First-principles data

With HSE06, we obtain for TaW2Cr (Imm2) a volume of 15 Å³ per atom.